| Crystal | Symmetry | Theory | Formation energy per atom [eV atom⁻¹] | experimental value |
|---|---|---|---|---|
| Gd(OH)2Cl | P21/m | r2SCAN+rVV10 | -2.33 | - |
| KNbSe2 | P-6m2 | r2SCAN+rVV10 | -1.20 | - |
| Mn4 Pd5 Sn4 | #215 | r2SCAN meta-GGA | -0.41 | - |
| Al3 Li1 Ni2 | #164 | r2SCAN meta-GGA | -0.54 | - |
| Cs1 F2 Tl1 | #227 | PBE0 | -2.21 | - |
| Co4 Mn4 P3 Si1 | #6 | r2SCAN meta-GGA | -0.59 | - |
| AgMg2AlS4 | Pmn21 | HSEsol | -1.25 | - |
| Br1 I4 K4 Rb1 | #87 | r2SCAN+rVV10 | -1.75 | - |
| Tl2MgF4 | I4/mmm | r2SCAN meta-GGA | -2.76 | - |
| Ba3Ti3O6(BO3)2 | P-62m | r2SCAN meta-GGA | -3.21 | - |
| Cu<sub>2</sub>Cd Laves phase | #194 | r2SCAN meta-GGA | 0.00 | Cu2Cd (MgZn2 type (C14), P63/mmc): formation enthalpy -6.4 kJ/mol, or -0.022 eV/atom (298 K) |
| α-sodium metaaluminate | - | PBE0 | -2.64 | NaAlO2 (Pna21): formation enthalpy -1133 kJ/mol, or -2.936 eV/atom (298 K) |
| Ca1 Hf1 Mo1 O6 | #18 | r2SCAN+rVV10 | -3.09 | - |
| Al2 C1 N2 Si1 | #36 | r2SCAN meta-GGA | -1.15 | - |
| PtZnAl3 | P3m1 | DFT (PBE) | -0.42 | - |
| Cs<sub>3</sub>AsO<sub>4</sub> (cesium orthoarsenate) | #121 | DFT (PBE) | -1.62 | Cs3AsO4 (phase not stated): formation enthalpy -1668.5 kJ/mol (298.15 K) |
| SrAl2TeSe3 | C2 | HSEsol | -1.30 | - |
| As1 Fe1 Ge1 Mn3 | #25 | r2SCAN meta-GGA | -0.27 | - |
| triple perovskite Sr<sub>3</sub>NiTa<sub>2</sub>O<sub>9</sub> | - | r2SCAN+U | -3.14 | - |
| CsBaNb2S6 | P-3m1 | DFT (PBEsol) | -1.34 | - |
| O6 Ra1 Ru2 | #227 | r2SCAN meta-GGA | -1.59 | - |
| AgF<sub>2</sub> (silver difluoride) | #5 | r2SCAN meta-GGA | -1.27 | AgF2 (Pbca): formation enthalpy -360 kJ/mol (298 K) |
| Cl5 Mn4 N1 | #12 | r2SCAN+U+rVV10 | -1.27 | - |
| Fe1 O2 Rb2 | #139 | r2SCAN meta-GGA | -1.28 | - |
| CaPbTi2O6 | P4mm | r2SCAN meta-GGA | -2.96 | - |
| Hg1 Li1 Rh1 | #107 | r2SCAN meta-GGA | -0.09 | - |
| Pt1 Ra3 Sn1 | #62 | r2SCAN meta-GGA | -0.67 | - |
| TiV2B2 | Cmmm | r2SCAN meta-GGA | -0.72 | - |
| Mo1 Na1 S2 | #2 | HSEsol | -1.04 | - |
| Mo1 O6 Pb1 Ra2 | #148 | r2SCAN meta-GGA | -2.38 | - |
| Ba1 O12 Rb4 U3 | #166 | r2SCAN+rVV10 | -3.03 | - |
| Ir2 K1 P2 | #139 | r2SCAN meta-GGA | -0.74 | - |